When the reaction BH3* + Cl* → BH2* + HCl* on Mo(110) precovered with 5.3 Cl per nm² (1.12 nm² cell) is calculated with harmonic transition-state theory on r²SCAN+rVV10//rev-vdW-DF2 (remark: the same calculation in rev-vdW-DF2 missed its lab check on clean surfaces' barriers; the layer rearranges into a higher form than its reference, and a lower one may exist; an adsorbed state may be short-lived), the log10 of the backward rate constant in s⁻¹ (300 °C, per site at unit coverages) is 10.3.
We ran harmonic transition-state theory on optB88-vdW//rev-vdW-DF2 on CHCHCHCHC(ads) → CCHCHCHC(ads) + H(ads) on the Ru(10-15) surface (remark: the same calculation in rev-vdW-DF2 missed its lab check on barriers) and found that its log10 of the backward rate constant in s⁻¹ (300 °C, per site at unit coverages) is 5.8.
When the reaction SiH3N(CH3)2* → SiH2N(CH3)2* + H* on Si-terminated hexagonal MoSi2(10-11) is calculated with harmonic transition-state theory on RPBE//rev-vdW-DF2 (remark: the surface itself rearranges), the log10 of the backward rate constant in s⁻¹ (300 °C, per site at unit coverages) is -2.0.
We ran harmonic transition-state theory on r²SCAN+rVV10//rev-vdW-DF2 on the surface reaction SiCl2I2_ads → SiCl2I_ads + I_ads on C54-type TiSi2(131) terminated by both Si and Ti atoms (axis convention a < b < c) (remark: the same calculation in rev-vdW-DF2 missed its lab check on barriers; it probably has a faster way to split) and found that its log10 of the backward rate constant in s⁻¹ (300 °C, per site at unit coverages) is 0.1 and its log10 of the reaction probability per collision from the gas (300 °C) is 0.0.